{"compound": "Pt2CuAl", "space_group": "I4/mmm", "method": "HSE", "remark": "doubtful: it includes the strain energy of another functional's geometry", "formation energy per atom [eV atom⁻¹]": -0.87}
{"compound": "vacancy-ordered double perovskite Cs2TiCl6", "experimental value": "formation enthalpy = -1797 kJ/mol", "method": "GGA-PBEsol", "formation energy per atom [eV atom⁻¹]": -1.94}